DFT (r2SCAN) run on Ba2La3Ti3NbO15 [#158] finished: calculated VBM–CBM gap = 3.3 eV
DFT (r2SCAN) run on Ba2PdCuP2 [P-6m2] finished: ΔHf = -1.0 eV per atom
DFT (r2SCAN) run on intermetallic Mg2Au4Zn [#12] finished: Au-5d N(EF) per eV per Au atom = 0.071, Zn-3d N(EF) per eV per Zn atom = 0.005
DFT (r2SCAN) run on indium sulfide InS [#139] finished: valence-band separation Ev1 − Ev2 = 1.42 eV
r²SCAN+rVV10 run on CeBr3F [#51] finished: average volume per atom = 27 Å3/atom
r²SCAN+rVV10 run on Rb2CaPbSb2 [Ibam] finished: Ca quadrupolar coupling magnitude = 1.12 MHz, highest Ca NQR frequency = 0.232 MHz, principal component of the electric field gradient at the lead site = -7.84 ×10²¹ V/m², ηQ(Pb) = 0.20, principal component of the electric field gradient at the antimony site = 17.6 ×10²¹ V/m², ηQ(Sb) = 0.95
r²SCAN+rVV10 run on potassium silver plutonium selenide K3AgPu2Se6 [#12] finished: average Bader charge of K = 0.79 e, average Bader charge of Ag = 0.44 e, average Bader charge of Pu = 1.85 e, average Bader charge of Se = -1.09 e
DFT (r2SCAN) run on U4PSe3 [#10] finished: average Bader charge of U = 1.53 e, average Bader charge of P = -1.80 e, average Bader charge of Se = -1.44 e
DFT (r2SCAN) run on Ta2PdGa3 [P63/mmc] finished: ε2^inter(0.5 eV) = 48, ε2^inter(0.75 eV) = 46, ε2^inter(1 eV) = 36, ε2^inter(1.25 eV) = 36, ε2^inter(1.5 eV) = 26, ε2^inter(2 eV) = 19
r²SCAN+rVV10 run on rubidium aluminum antimonide Rb2Al2Sb3 [#12] finished: occupied Sb 5p band centre relative to EF = -2.85 eV
DFT (r2SCAN) run on intermetallic Hf5CoSn3 [#193] finished: calculated energy gap including spin-orbit interaction = 0.00 eV
DFT (r2SCAN) run on yttrium scandium selenide Y3ScSe4 [#65] (remark: metallic, and in good metals electrons carry most of the heat) finished: Pugh's ductility index (B/G) = 2.24, longitudinal sound velocity = 4.89 km/s, transverse elastic wave velocity vt = 2.59 km/s, average sound velocity = 2.89 km/s, ΘD = 303 K, minimum lattice thermal conductivity κ_min = 0.69 W/m·K